Calculated properties

formula	functional	remark	adatom migration barrier for hopping in the most favourable direction [eV]
single W adatom on a single pseudomorphic layer of Pd on Cu(100)	RPBE	not checked against measurements; the search for paths was incomplete; a lower route may have been missed; the adatom is metastable, as it's lower once it enters or rearranges the surface; the adatom is partly embedded, or the surface buckles under it; probably depends on the cell's size; the added element's arrangement is assumed	0.464